Computed values

compound & system & functional & remark & result \\
\hline
MoF$_{5}$ on Mo(110) & - & rev-vdW-DF2 & this method missed its lab check; some starts fell apart, so it may be short-lived & E$_{ad}$ (negative = bound) -4.00 eV; formation energy referenced to solid Mo and gas-phase HF and H$_{2}$ -4.62 eV \\
BuNH2 adsorbed on α-cristobalite SiO2(101) with 4.9 single silanols per nm² & molecularly adsorbed at 0.61 per nm² & rev-vdW-DF2//r2SCAN+rVV10 & the same calculation in r2SCAN+rVV10 missed its lab check & energy of adsorption, negative when adsorption is favorable -1.01 eV \\